Simulation summary

r2SCAN ΔSCF gives an O atom (neighbours Ga at 1.81 Å (which has 4 O), Ga at 1.85 Å (5 O), Ga at 1.96 Å (3 O); 2.5 Å from the defect) at an O vacancy (charge 0; the missing O was bonded to 2 Ga; nearest metals Ga at 1.4 Å, Ga at 1.6 Å, Ga at 2.7 Å, Ga at 3.6 Å and Ga at 3.6 Å) in a-Ga2O3 (remark: not checked against measurements; a learned potential made the glass) an O 1s chemical shift in binding energy, referenced to the average of all O sites in the defect-free film of 0.37 eV.

DFT (PBEsol) gives Y/W co-substituted Pca2₁ Hf0.5Zr0.5O2 (Y on 6.25% of cation sites, W on 3.12% of cation sites) (fully relaxed, one Zr15Hf14Y2WO64 SQS, uniform shift-across (SA) switching path through Pbcm, O passing through the cation planes) (remark: the same calculation in r2SCAN+rVV10 missed its lab check; real films switch at far lower fields) an intrinsic coercive field from the maximum slope of the switching path, forward of 16.7 MV/cm and an intrinsic coercive field for backward switching, from the steepest slope of the energy path of 16.4 MV/cm.

r2SCAN meta-GGA gives an In atom (bonded to 5 O; to 6 O without the defect; 2.43 Å from the defect) at an O vacancy holding two H (charge 0; as two H on metals; the missing O was bonded to 3 In and 1 Ga; nearest metals Ga at 1.9 Å, In at 2.3 Å, In at 2.4 Å, In at 2.8 Å and Zn at 3.3 Å) in reduced-density amorphous InGaZnO4 (ρ = 5.53 g cm⁻³) (remark: such values missed their lab check, which had only other elements; a learned potential made the glass; includes a lasting rearrangement of the glass) a quadrupole coupling constant C_Q of ¹¹⁵In of -263 MHz and an asymmetry parameter of the nuclear quadrupole interaction of 0.48.

ωB97M-V/SMD//B3LYP-D4 predicts that the second intermediate in the aqueous oxidation of the Ge-Si bond of GeH2(OH)-SiH3 (a cluster model of SiGe) by H2O2 with HCl (3 further explicit waters, etchant at 1 mol/L, its parts already together, multistep oxidation; at this point: with the bond broken and nothing in its place) has a partial charge on the central Ge from IAO population analysis of 0.11 e and an IAO atomic charge on the departing Si atom of 1.02 e.

transition-state theory on rev-vdW-DF2 gives a single hafnium adatom on bare TiN(111) ending in Ti (remark: the same calculation in r2SCAN+rVV10 missed its lab check on barriers; the search for paths was incomplete; the program warned about an electronic state) a Γ_hop per path in the easiest direction at 25 °C of 3.6e+09 s⁻¹, a Γ_hop per path in the easiest direction at 100 °C of 1.1e+10 s⁻¹ and a Γ_hop per path in the easiest direction at 250 °C of 4.3e+10 s⁻¹.

r2SCAN-D4/SMD//B3LYP-D4 predicts that the aqueous cleavage of the Ge-O bond of GeH(GeH3)2-OH (a cluster model of germanium) by F⁻ (associative attack at 1 molar etchant, with 3 more water molecules included explicitly) (remark: this method missed its lab check) has a free energy of the adduct intermediate relative to the isolated reactants at 25 °C of 45.8 kJ mol⁻¹, a G(TS2) − ΣG(isolated reactants) for Ge–O bond breaking with 2 H transfers at 25 °C of 76.1 kJ mol⁻¹ and a G_rel of the product complex (25 °C, reference: infinitely separated reactants) of 73.5 kJ mol⁻¹.

rev-vdW-DF2 predicts that a bilayer of GaSe-type GaInTe2 (Te-Ga-In-Te from the bottom) in AbbA AccA stacking (stacking written from the bottom layer up, anion sites capitalized) (remark: not checked against measurements; sensitive to the choice of valence shells) has an energy referenced to the AbbA BaaB stacking configuration of 92.49 meV per unit cell and a van der Waals gap (distance between facing atomic planes) of 4.163 Å.

HSE06 hybrid DFT predicts that a P–S defect pair (PSi–SO) in alpha-quartz silica [No. 154] (charge 0, spin 1/2, about C1 symmetry, nucleus: Si with 4 O at 1.61 to 1.63 Å, 3.09 Å from the atom with the most spin) (remark: this charge is never the stable one; the isotropic part lacks core polarization) has an A_iso(²⁹Si) of -16.8 MHz and a ²⁹Si anisotropic hyperfine parameter b (with A∥ = a + 2b) of -1.02 MHz.

DFT (PBEsol) gives a 3-atom Sb cluster on Ru(0001), with a full layer of H in fcc hollows (lowest form found, unreacted with the surface) (remark: the same calculation in r2SCAN+rVV10 missed its lab check) an energy released per atom on forming the adsorbed cluster from free gas-phase atoms (positive if exothermic) of 3.67 eV.

DD-PBE0 gives an interstitial O2 molecule in amorphous In-Ga-Zn oxide (In:Ga:Zn = 1:1:2) (Fermi level at the conduction band minimum, against O2 gas) (remark: a learned potential made the glass; not checked against measurements, and a related check on crystals missed; without dispersion) a standard deviation of the energy of formation at charge -1 across sites neighbouring voids of 0.48 eV and a standard deviation of the energy of formation at charge -2 across sites neighbouring voids of 0.60 eV.

BEEF-vdW on rev-vdW-DF2 geometries gives an ordered monolayer of the phosphonic acid C4H11O3P (R-PO(OH)2 → RPO3H* + ½ H2, R = butyl) on Pt(111) (clean surface) (remark: this kind of calculation missed its lab check; at one density or more, includes a rearrangement of the surface) a most favourable monolayer density in terms of energy per molecule (of 3.75, 4.28 and 5) of 3.75 molecules/nm².

HSE06 on r2SCAN geometries predicts that MgZnO2 (Pmc21) with Mo on 12.5% of the Zn sites (2.6×10²¹ cm⁻³) (ordered alloy, periodic array of neutral dopants, at the undoped r2SCAN lattice, site symmetry m, no spin-orbit coupling) (remark: not checked against measurements; the host is distorted throughout the cell; another form is close in energy, and other methods may prefer it) has a total moment μ_tot per dopant of 2 μ_B, a magnetisation projected onto the Mo atom of 1.66 μ_B and a spin moment on the atoms adjacent to Mo of 0.09 μ_B.

LAK + defect scattering theory gives a N–vacancy defect pair (N(i)–V(Sc)) in scandium monosilicide (ScSi) [No. 63] (remark: not checked against measurements; probably only metastable against splitting into two defects; another form has nearly the same energy) a direction-averaged residual resistivity per atomic percent in the dilute limit of 60.6 μΩ cm per at.%.

rev-vdW-DF2//r2SCAN+rVV10 gives the etch step *TaOF + *F → TaOF2(g) (the Ta is an adatom, and takes F from the terrace) on Ta(110) with 7.3×10¹⁴ cm⁻² F adsorbed on the terrace (A = 1.23 nm² per surface cell) (remark: not checked against measurements; the open-shell product is less sure) a desorption energy of the product molecule of 4.08 eV.

r2SCAN+rVV10 predicts that Si on B's site beside an adatom of H in free-standing monolayer h-BN (remark: depends on the cell's size; not checked against measurements) has a pairing energy (isolated defects minus complex) for neutral pair from neutral constituents of 4.02 eV.

r2SCAN meta-GGA gives an O atom (bonded to 4 In; 3.24 Å from the defect) at an O vacancy with one H 2.3 Å away (charge -1; as H on metal; the missing O was bonded to 3 In; the metals nearest to the vacant site are In at 1.3 Å, In at 2.0 Å, In at 2.5 Å, In at 3.7 Å and In at 3.8 Å) in a-In-Ga-O (cation ratio In:Ga = 3:1) (remark: such values missed their lab check; a learned potential made the glass; the structure isn't a minimum in HSE06; it may ionize in a larger cell; metals trap two of the electrons, and in HSE06 such forms are almost never as stable as charge +1) a nuclear quadrupole coupling constant C_Q of ¹⁷O of 1.69 MHz and an asymmetry parameter of the nuclear quadrupole interaction of 0.35.

PBEsol + Landauer transport predicts that substitutional Mn on Ti sites at the (113) twin boundary in C54 TiSi2 (areal solute density 1.4 atoms/nm², lattice parameters ordered a < b < c) (remark: the same calculation in r2SCAN missed its lab check on pure metals' clean boundaries; what a magnetic solute adds depends strongly on the functional; the functionals differ on the solute's moment; may not be converged; its magnetic state is unsure) has a RA of the spin-up channel alone of 3.80 fΩ m² and a spin-down specific resistance of 3.80 fΩ m².

PBEsol ΔSCF on r2SCAN+rVV10 geometries gives a surface Hf atom (bonded to 6 O, and to N of the adsorbate; 1.5 Å below the adsorbate-free surface's top heavy atom) beside the adsorbed product of the step O-H* + SiH2(NEt2)2 → O-SiH2(NEt2)* + HNEt2 on hydroxylated monoclinic HfO2(-111), with 2.3 terminal OH and 2.3 bridging OH per nm² (coverage 0.76 per nm²) (remark: its lab check passed, but had no case like this; the product may have lower forms; less sure for a transition metal in a compound) a ΔE_B(Hf 4f7/2) relative to the substrate line of 0.18 eV.

harmonic transition-state theory on r2SCAN+rVV10//rev-vdW-DF2 gives the bond scission step AlH(CH3)2* → Al(CH3)2* + H* on the Al/Sc-terminated (111) facet of Al3Sc at an initial coverage of 8.6 Cl* per nm² (lateral cell area: 1.16 nm²) (remark: the same calculation in rev-vdW-DF2 missed its lab check on clean surfaces' barriers; the saddle has no imaginary mode on a rigid slab; the layer rearranges into a higher form than its reference, and a lower one may exist; any barrier to entering the layer is left out) a log10 of the probability of reaction per impinging gas molecule at 300 °C, provided the layer does not block it of 0.0.

binary-encounter-Bethe (BEB) theory on G0W0 levels//ωB97X-D3(BJ) predicts that gaseous GaCl3(AsH3) (name: (arsine)trichlorogallium) (remark: not checked against measurements) has a Maxwellian-averaged ionization rate coefficient at an electron temperature of 2 eV of 3.7e-16 m³/s, a Maxwellian-averaged ionization rate coefficient at an electron temperature of 3 eV of 3.5e-15 m³/s, a Maxwellian-averaged ionization rate coefficient at an electron temperature of 5 eV of 2.5e-14 m³/s and a Maxwellian-averaged ionization rate coefficient at an electron temperature of 10 eV of 1.3e-13 m³/s.

HISS predicts that a V_O–N pair near the orthorhombic Hf0.5Zr0.5O2(100)/amorphous Al2O3 heterointerface (in the amorphous Al2O3, 0.7 Å away from interface 1) (remark: one site in one model; shallow levels aren't counted; the passivant doesn't stay bonded at the defect; the defect moves or rebonds away from this site; includes a wider rearrangement of the stack; a more oxidized form may be more stable) has an equilibrium defect charge state for E_F at the orthorhombic Hf0.5Zr0.5O2 VBM of 5 e and a stable charge state with the Fermi level at the CBM of orthorhombic Hf0.5Zr0.5O2 of -1 e.

r2SCAN meta-GGA predicts that an In atom (bonded to 5 O; 3.39 Å from the defect) at an O vacancy (charge +2; the missing O was bonded to 3 In and 1 Zn; nearest metals Zn at 1.3 Å, In at 2.3 Å, In at 2.4 Å, In at 2.9 Å and Zn at 3.2 Å) in amorphous In-Zn oxide (In:Zn = 5:1) (remark: not checked against measurements; a learned potential made the glass; includes a lasting rearrangement of the glass; without the cell's charged background, about 0.2 eV higher per unit of positive charge; with the core hole its sign may differ) has an initial-state In 1s core-level binding energy shift relative to the In average in the defect-free film of 0.00 eV and a change in the atom's initial-state In 1s binding energy on introducing the defect of -0.04 eV.

HSE06 on r2SCAN geometries gives an O atom (neighbours Ga at 1.93 Å (which has 4 O), Ga at 1.99 Å (5 O), Zn at 2.06 Å (4 O), In at 2.29 Å (6 O); 2.32 Å from the defect) at an O vacancy with one H 6.8 Å away (charge +1; as H on metal; the missing O was bonded to 2 In, 1 Ga and 1 Zn; the metals nearest to the vacant site are Zn at 1.9 Å, In at 1.9 Å, Ga at 2.3 Å, In at 2.5 Å and In at 3.4 Å) in non-crystalline In–Ga–Zn oxide with [In]:[Ga]:[Zn] = 3:2:1 (remark: such values missed their lab check; a learned potential made the glass; includes a lasting rearrangement of the glass) a nuclear quadrupole coupling constant C_Q of ¹⁷O of 2.40 MHz and an asymmetry parameter of the nuclear quadrupole interaction of 0.28.

r2SCAN on HSE06 geometries gives a Mg–Mg defect pair (MgAl–MgAl) in wurtzite aluminum nitride (charge 0, spin 1, about Cs symmetry, nucleus: N with 3 Al at 1.91 Å and 1 Mg at 2.29 Å, 3.2 Å from the atom with the most spin) (remark: in a test radical the isotropic part was over 25% off the all-electron value) an isotropic part of the nitrogen-14 hyperfine tensor of 15.8 MHz and a ¹⁴N anisotropic hyperfine constant b (A∥ = a + 2b) of 13.4 MHz.